Formula  System  Functional  Remark  Result
the reaction Ru(dmbd)(CO)* → Ru(dmbd)* + CO* on Ru(10-15)  dmbd: 2,3-dimethylbutadiene  harmonic transition-state theory on rev-vdW-DF2  this method missed its lab check on barriers  log₁₀ of the forward rate constant kf (s⁻¹) at 200 °C 10.6; log₁₀ of the forward rate constant kf (s⁻¹) at 300 °C 11.1; log₁₀ of the forward rate constant kf (s⁻¹) at 400 °C 11.5; log10(k_rev/s⁻¹) at 300 °C, per site at unit coverages 9.9
reaction H2* + Cl* → HCl* + H* on Si-terminated NiSi2(111)  -  harmonic transition-state theory on rev-vdW-DF2  this method missed its lab check on barriers  log10 of the forward rate constant in s⁻¹ at 200 °C, per site at unit coverages -2.9; log10 of the forward rate constant in s⁻¹ at 300 °C, per site at unit coverages -0.9; log10 of the forward rate constant in s⁻¹ at 400 °C, per site at unit coverages 0.6; log10(k_rev/s⁻¹) at 300 °C, per site at unit coverages 8.9
dissociation of adsorbed AlH3(N(CH3)3) into adsorbed AlH2(N(CH3)3) and an adsorbed H atom on the (110) surface of W  -  harmonic transition-state theory on optB88-vdW//rev-vdW-DF2  the same calculation in rev-vdW-DF2 missed its lab check on barriers; it probably has a faster way to split  log₁₀ of the forward rate constant kf (s⁻¹) at 200 °C 12.2; log₁₀ of the forward rate constant kf (s⁻¹) at 300 °C 12.4; log₁₀ of the forward rate constant kf (s⁻¹) at 400 °C 12.5; log10(k_rev/s⁻¹) at 300 °C, per site at unit coverages 11.3; log10 of the reaction probability per gas-surface collision at 300 °C 0.0
the reaction CH3CHC* → CH2CHC* + H* on Si-terminated TiSi(210) (axes b < c < a)  -  harmonic transition-state theory on optB88-vdW//rev-vdW-DF2  the same calculation in rev-vdW-DF2 missed its lab check on barriers  log₁₀ of the forward rate constant kf (s⁻¹) at 200 °C 7.8; log₁₀ of the forward rate constant kf (s⁻¹) at 300 °C 8.5; log₁₀ of the forward rate constant kf (s⁻¹) at 400 °C 9.1; log10(k_rev/s⁻¹) at 300 °C, per site at unit coverages 9.1